First-principles data

Formula & Space group & Functional & Remark & Formation energy [eV per atom] \\
\hline
Co$_{2}$Ni$_{3}$Si$_{10}$ & Immm, no. 71 & LDA & doubtful: it includes the strain energy of another functional's geometry & -0.55 \\
Au$_{3}$B$_{2}$ & Imma, no. 74 & PBEsol & - & 0.61 \\